Q: What does PET-MAD-S 1.6 (machine-learned potential) give for stannite Cu$_{2}$CdSnS$_{4}$ (at 1.5 GPa)?
A: The V/N is 21 Å³/atom.